Computed values

[DD-PBE0 + transition-state theory with r²SCAN prefactors] H2 as a molecular interstitial in an amorphous InGaZnO4 model obtained by cooling at 3 K ps⁻¹, mean over sites next to voids (remark: a learned potential made the glass; not checked against measurements): log10 of the lowest-barrier hop rate per second for H2 migration, charge 0, at 100 °C = 0.0, log10 of the lowest-barrier hop rate per second for H2 migration, charge 0, at 250 °C = 3.5, log10 of the lowest-barrier hop rate per second for H2 migration, charge 0, at 400 °C = 5.5
[RPBE on r²SCAN geometries] an extra Rh atom in amorphous WN, relaxed from the largest voids, mean over sites (remark: not checked against measurements; a learned potential made the glass; the glass settled further at some sites): solution energy referenced to bulk Rh = 0.79 eV
[ωB97M-V//ωB97X-D3(BJ)] gas-phase dissociation Si(nPr)F2 → Si(nPr)F + F (remark: not checked against measurements): BDE at 0 K = 5.03 eV
[r²SCAN+rVV10] 4H-SiC (11-20) surface with the remaining sites H-covered, reaction N2(g) → N2* (addition to dangling bonds; one N atom bonds to each site) at two top atoms that surface each other across a trough (bare Si and bare C), 1.07 nm² surface cell (remark: one of the step's bonds has already formed): zero-point correction to E_ads before reaction = 0.09 eV
[transition-state theory on optB88-vdW//r²SCAN+rVV10] amorphous Si3N4 surface with 4.3 NH2 nm⁻² and 4.3 NH nm⁻², methanesulfonic acid adsorbed, supercell area 1.16 nm², p_gas = 10 Pa (remark: not checked against measurements; one patch of a glass that a learned potential made; the slab has a lower form): log10 of the equilibrium fractional coverage of the molecular (non-dissociated) precursor state at 250 °C, ignoring its reactions = -3.0
[optB88-vdW//rev-vdW-DF2] reaction Mo(N(CH3)2)4* → Mo(N(CH3)2)3* + N(CH3)2* on Mo(110) precovered with 11.4 H per nm², surface cell area 1.75 nm² (remark: the same calculation in rev-vdW-DF2 missed its lab check on clean surfaces' barriers): Ea from the adsorbed reactant = 0.16 eV, transition-state energy relative to the gas-phase reactant = -2.79 eV, ΔEa,app (covered − clean), with gas-phase reference states = 1.15 eV
[HSE06 on r²SCAN geometries] a-InZnO (In:Zn = 2:1), In atom (bonded to 6 O; 3.86 Å from the defect) at an O vacancy holding one H (charge +1; as H on metal; the missing O was bonded to 3 In; nearest metals In at 2.0 Å, In at 2.1 Å, In at 2.8 Å, In at 3.3 Å and In at 3.7 Å) (remark: such values missed their lab check, which had only other elements; a learned potential made the glass): QCC C_Q for In-115 = -143 MHz
[TASK] V_O near the a-Al2O3/a-SiO2 interface, layer: amorphous SiO2, distance from interface 2: 0.1 Å, bonded atoms: 1 Al + 1 Si (remark: one site in one model; a nearby site is lower; a lower state of another sort isn't counted; includes a wider rearrangement of the stack; not converged with the cell's size; the same calculation in HSE06 missed its lab check): +2/0 trap level above the valence band edge of amorphous Al2O3 = 1.00 eV